Simulation summary

Calculations on gaseous CoCl2(C2H4) (name: dichloro(ethylene)cobalt) with ωB97X-D3(BJ) yield a Co-Cl distance (center to ligand) of 2.144 Å, a Co-C distance (center to ligand) of 2.395 Å, a smallest C2H4-Co-Cl angle of 103 degrees, a largest C2H4-Co-Cl angle of 104 degrees and a Cl-Co-Cl angle of 153 degrees.
Calculations on the transition state of the gas-phase abstraction Co(tmeda)Cl2 + SiH3 → Co(tmeda)Cl + SiH3Cl (triplet path; tmeda: tetramethylethylenediamine) with ωB97X-D3(BJ) yield a Co-Cl distance (breaking bond) of 2.35 Å, a Co-Cl Mayer bond order (breaking bond) of 0.45, a Si-Cl distance (forming bond) of 2.25 Å and a Si-Cl Mayer bond order (forming bond) of 0.70.